Computed values

Cu5 Ga2 Mn1 (space group P4/mmm, tetragonal) was studied in r²SCAN, where its maximum sphere-projected spin moment equals 3.80 Bohr magnetons. O7 P2 Ru1 (space group P-1, triclinic) was studied in r²SCAN, where its bulk modulus B<sub>0</sub> equals 69 GPa. MgRh3In2 (space group Cmmm) was studied in r²SCAN, where its average volume per atom equals 15.9 Å³ per atom. Within HSE06, Ac1 Mg1 O6 Tc1 (space group P312, trigonal) is found to have a calculated minimum vertical gap between the valence and conduction bands of 2.39 eV, a calculated E<sub>gap</sub> with SO coupling of 2.23 eV and a calculated SOC-corrected minimum direct gap of 2.31 eV. Within r²SCAN, Ag1 Ba2 Pt3 Si4 (space group P-4m2, tetragonal) is found to have a Pt–Si nearest-neighbor distance of 2.51 angstrom, an Ag–Si nearest-neighbor distance of 2.58 angstrom and a Ba–Si nearest-neighbor distance of 3.34 angstrom. Within r²SCAN+rVV10, C<sub>20</sub>H<sub>28</sub>NiS<sub>6</sub> (space group P-1, triclinic) is found to have a calculated minimum vertical gap between the valence and conduction bands of 0.66 eV. Au2 Ga2 La1 (space group I4/mmm, tetragonal) was studied in r²SCAN, where its orbital-resolved DOS at E<sub>F</sub> for La 5d (eV⁻¹ per La atom) equals 0.72, its orbital-resolved DOS at E<sub>F</sub> for La 4f (eV⁻¹ per La atom) equals 0.11, its orbital-resolved DOS at E<sub>F</sub> for Au 5d (eV⁻¹ per Au atom) equals 0.098, its orbital-resolved DOS at E<sub>F</sub> for Ga 4s (eV⁻¹ per Ga atom) equals 0.036 and its orbital-resolved DOS at E<sub>F</sub> for Ga 4p (eV⁻¹ per Ga atom) equals 0.38. Within r²SCAN, In1 Pd5 Zn2 (space group I4/mmm, tetragonal) is found to have an average interband contribution to Im(ε) in the 800–2500 nm range of 34. B6 Ni3 Tb2 (space group Cmmm, orthorhombic) was studied in r²SCAN, where its plasma frequency equals 3.28 eV, its square root of the mean-square Fermi velocity equals 3.79 ×10⁵ m/s, its figure of merit ρ<sub>0λ</sub> equals 19.0 ×10⁻¹⁶ Ω m², its minimum plasma frequency equals 2.72 eV, its largest intraband plasma frequency equals 3.56 eV and its figure of merit ρλ along the optimal transport axis equals 16.3 ×10⁻¹⁶ Ω m². Ti5VGa2 (space group P-4m2) was studied in r²SCAN, where its total magnetic moment per atom equals 0.00 μB/atom. Within r²SCAN, Co1 Hf1 S3 Tl1 (space group P2<sub>1</sub>/m, monoclinic) is found to have an electric field gradient V<sub>zz</sub> at Tl of -6.30 ×10²¹ V/m², a η<sub>Q</sub>(Tl) of 1, an electric field gradient V<sub>zz</sub> at Co of 2.04 ×10²¹ V/m², a η<sub>Q</sub>(Co) of 0.38, a magnitude of the Co quadrupole coupling constant of 20.7 MHz and a highest pure quadrupole resonance frequency of cobalt of 4.37 MHz. In1 Pd4 Sn1 Y2 (space group P-3m1, trigonal) was studied in r²SCAN, where its density of states at the Fermi level with spin-orbit coupling equals 0.56 per eV per atom. Mo1 O5 Sr2 (space group C2/m, monoclinic) was studied in r²SCAN, where its electron DOS effective mass equals 7.0 mₑ, its conduction-band effective DOS at 300 K equals 4.6e+20 per cm³, its energy difference between the first and second conduction bands equals 0.00 eV, its valence-band hole effective mass equals 4.0 mₑ, its density of states effective mass of holes equals 6.5 mₑ and its N<sub>V</sub> (300 K) equals 4.1e+20 per cm³. Y3AgAl2 (space group P4/mmm) was studied in r²SCAN, where its 11 component of the elastic stiffness tensor in Voigt notation equals 97.0 GPa, its 12 component of the elastic stiffness tensor in Voigt notation equals 41.5 GPa, its 13 component of the elastic stiffness tensor in Voigt notation equals 59.5 GPa, its 33 component of the elastic stiffness tensor in Voigt notation equals 90.0 GPa, its 44 component of the elastic stiffness tensor in Voigt notation equals 55.5 GPa and its 66 component of the elastic stiffness tensor in Voigt notation equals 53.1 GPa. Within r²SCAN+rVV10, Cs3RbAg2As2 (space group Pm) is found to have an electron m* (∥ b) of 0.32 mₑ, an electron effective mass at 15° from the normal to the bc plane of 0.48 mₑ and an effective mass m<sub>n</sub>* for electrons 15° away from the c axis of 0.53 mₑ. Within r²SCAN+rVV10, C<sub>14</sub>H<sub>14</sub>MnN<sub>2</sub>O<sub>5</sub>S<sub>2</sub> (space group C2/c, monoclinic) is found to have a total magnetic moment per atom of 0.13 μB/atom. Co6 Nb1 Ta6 (space group R-3m, rhombohedral) was studied in r²SCAN, where its average QTAIM atomic volume of Ta equals 15.3 Å³, its average QTAIM atomic volume of Nb equals 14.0 Å³ and its average QTAIM atomic volume of Co equals 13.1 Å³. BiCrO3 (space group R3c) was studied in r²SCAN+U, where its average QTAIM atomic volume of Bi equals 17.1 Å³, its average QTAIM atomic volume of Cr equals 7.6 Å³ and its average QTAIM atomic volume of O equals 11.7 Å³. Cs2Mn3I8 (space group C2/m) was studied in r²SCAN+U+rVV10, where its unsigned on-site spin magnetic moment (Mn, w/ SOC) equals 4.62 Bohr magnetons. Within r²SCAN, Ag1 Mn1 S2 (space group Cm, monoclinic) is found to have a DOS at E<sub>F</sub> of 0.24 per eV per atom. Within r²SCAN, Al2 Cr3 Fe1 (space group P4mm, tetragonal) is found to have a chromium 3d occupation number per atom of 5.2, a normalized first moment of the occupied Cr 3d projected density of states about E<sub>F</sub> of -2.42 eV, an iron 3d occupation number per atom of 6.7, a normalized first moment of the occupied Fe 3d projected density of states about E<sub>F</sub> of -3.25 eV, an aluminum 3p occupation number per atom of 2.4 and a normalized first moment of the occupied Al 3p projected density of states about E<sub>F</sub> of -3.79 eV. Within r²SCAN, La1 P1 Pd2 Si1 (space group I4mm, tetragonal) is found to have an enthalpy of formation of -1.06 eV atom⁻¹. Cl1 Cs2 I5 Th1 (space group I4mm, tetragonal) was studied in r²SCAN+rVV10, where its enthalpy of formation equals -1.78 eV atom⁻¹. Mg3Pt2Au (space group P4/mmm) was studied in r²SCAN, where its platinum 5d occupation number per atom equals 9.4, its normalized first moment of the occupied Pt 5d projected density of states about E<sub>F</sub> equals -3.44 eV, its gold 5d occupation number per atom equals 9.8 and its normalized first moment of the occupied Au 5d projected density of states about E<sub>F</sub> equals -5.10 eV. Mg1 O1 Sc1 Zr2 (space group P4/mmm, tetragonal) was studied in r²SCAN, where its abs. cross section per particle volume (small sphere in water, 400–700 nm) equals 17 μm²/μm³ and its abs. cross section per particle volume (small sphere in water, 700–1350 nm) equals 6.4 μm²/μm³. Within r²SCAN, As4 Pd2 Sr3 (space group C2/m, monoclinic) is found to have an average interband contribution to Im(ε) in the 800–2500 nm range of 5.2. Mg14 Mn1 Ni1 O16 (space group Pmmm, orthorhombic) was studied in r²SCAN+U, where its Mg–O nearest-neighbor distance equals 2.05 angstrom, its Ni–O nearest-neighbor distance equals 2.06 angstrom and its Mn–O nearest-neighbor distance equals 2.11 angstrom. GaOF (space group P41212) was studied in r²SCAN, where its gallium 4s occupation number per atom equals 0.5, its centre of gravity of the occupied Ga 4s states with respect to the top of the valence band equals -5.74 eV, its gallium 4p occupation number per atom equals 0.7, its centre of gravity of the occupied Ga 4p states with respect to the top of the valence band equals -3.64 eV, its oxygen 2p occupation number per atom equals 5.0 and its centre of gravity of the occupied O 2p states with respect to the top of the valence band equals -1.99 eV. Within r²SCAN, W4Mo3 (space group I4/mmm) is found to have a bulk modulus B<sub>0</sub> of 299 GPa. K3PaTi2Te6 (space group C2/m) was studied in r²SCAN+rVV10, where its average volume per atom equals 32.0 Å³ per atom. Co1 Ga1 Rh2 (space group P4/mmm, tetragonal) was studied in r²SCAN, where its μ_Rh equals 0.49 Bohr magnetons and its μ_Co equals 2.32 Bohr magnetons. Within r²SCAN, Cu9 Si2 Y1 (space group I4<sub>1</sub>/amd, tetragonal) is found to have a bare intraband plasma frequency ħω_p of 4.02 eV, a minimum principal-axis bare plasma energy ħω_p,min of 3.93 eV, a lowest volume plasmon energy E<sub>p</sub> of 15.32 eV, a plasmonic FOM (−Re ε/Im ε) at 633 nm of 0.39, an α<sub>s</sub> (opaque sample) of 34 % and a luminous transmittance of a 10 nm thick film of 30 %.